Simulation summary

r2SCAN+rVV10 run on Co6Pd [I4/mmm] finished: magnetization M = 1.66 μB per atom
HISS run on NpO2F2 (neptunyl fluoride) [R-3m, No. 166], 2D sheet, number of layers: 2 finished: magnetization M = 0.20 μB per atom
r2SCAN run on η-manganese(II) nitride(101) surface, t_film = 5.4 Å (remark: not the ground state; doubtful: the run may have ended in a false, metastable or unconverged electronic or spin state) finished: magnetization M = 1.56 μB per atom
vdW-DF2 run on Fe5Co2 [R-3m], (10-11) surface, 10.1 Å film finished: magnetization M = 2.28 μB per atom
PBEsol run on Fe4Cu2Al3Ga3 [I4/mmm] finished: magnetization M = 0.01 μB per atom
HISS run on O4 Ti1 V1(010) surface [P2_1/m, No. 11], t_film = 11.0 Å finished: magnetization M = 0.17 μB per atom
rev-vdW-DF2 run on C4 Cu1 N6 [P4_2/mnm, No. 136] finished: magnetization M = 0.09 μB per atom
rev-vdW-DF2 run on Cl4 Na1 O1 Os1 [C2/m, No. 12] (remark: doubtful) finished: magnetization M = 0.09 μB per atom
r2SCAN run on Al1 Co2 Ni1 Pt2(010) surface [C2/m, No. 12], t_film = 5.5 Å finished: magnetization M = 0.80 μB per atom
BEEF-vdW run on CdCoOS, (100) film, about 11 Å thick (on the ordered crystal's own axes), with Zn for the outermost Cd (remark: doubtful: the cells may differ in a second way, such as a distortion that only some of them made, so their differences needn't come from the stated change) finished: magnetization M = 0.49 μB per atom
r2SCAN run on Fe3 La1 Ta2(110) surface [P4/mmm, No. 123], t_film = 8.6 Å finished: magnetization M = 0.62 μB per atom
HSE06 run on Cu1 Mg4 O5(110) surface [I4/mmm, No. 139], t_film = 6.3 Å finished: magnetization M = 0.10 μB per atom